Computed values

Calculations on a Ti atom (in C2H8NOTi; bonded to O and N, and to 2 O of the surface) of the adsorbed product of the step (O)2Ti(NMe2)2* + H2O → (O)2Ti(NMe2)(OH)* + HNMe2 (earlier: Ti(NMe2)4 binds at O-H and loses NMe2 as HNMe2, then the grafted group loses NMe2 as HNMe2 to another O-H) on TiO$_2$(001) (anatase, hydroxylated, terminal OH at 4.7 nm⁻²) (adsorbed at a surface density of 0.78 × 10¹⁴ per cm²) with r²SCAN ΔSCF on r²SCAN+rVV10 geometries (remark: not checked against measurements; the real surface's full reconstruction is left out; one NMe2 had taken a further hydrogen beforehand, which the equation doesn't show; the product may have lower forms; less sure, as electrons probably drifted into a level that the hole pulls down; less sure for a transition metal in a compound) yield a core-level Ti 2p3/2 binding-energy shift (relative to Ti bonded to 4 N in gaseous Ti(NMe2)4) of 2.70 eV and a final-state (screening) part of the Ti 2p3/2 shift (relative to Ti bonded to 4 N in gaseous Ti(NMe2)4) of -0.44 eV.